First-principles data

compound; space group; theory; remark; formation energy per atom [eV atom⁻¹]
Pb3FeNb2O9; P-3m1, #164; vdW-DF; doubtful: it includes the strain energy of another functional's geometry; -2.10
RuPt; P4/nmm, #129; LDA; -; -0.04
Ga2SbBi; I-42d, #122; PBEsol+D3; doubtful: it includes the strain energy of another functional's geometry; -0.04
W2CrFe; Fm-3m, #225; PBEsol; -; 0.13
Cr5FeIr2N2; I4/mmm, #139; PBEsol; -; -0.34
Cd2Mg2SeS3; C2, #5; r2SCAN; -; -1.21
AgCuCl6; P312, #149; SevenNet-l3i5 (machine-learned potential); -; -0.18
LuZr2N3; P-3m1, #164; PET-OMat-S (machine-learned potential); -; -1.88